Within HSEsol, Ge5SSeTe3 (Cm) (+1% uniaxial strain along [010]) is found to have a calculated VBM–CBM gap of 0.88 eV.

Within PET-MAD-S 1.6 (machine-learned potential), Hf4CN2 (I4/mmm, #139) is found to have a Hill shear modulus of 147.3 GPa, an E_Hill of 351.7 GPa, an elastic tensor component C11 of 440.4 GPa, an elastic tensor component C12 of 81.51 GPa, an elastic tensor component C13 of 77.12 GPa and an elastic tensor component C33 of 373.5 GPa.

Within PET-OMat-S (machine-learned potential), Pb3Se2Te (Immm, #71) (uniaxial [010] strain of -2.4%) is found to have an average volume per atom of 31.2 Å^3/atom.

CuCo (C2/m, #12) was studied in MACE-MPA-0 (machine-learned potential), where its average volume per atom equals 11.5 Å^3/atom.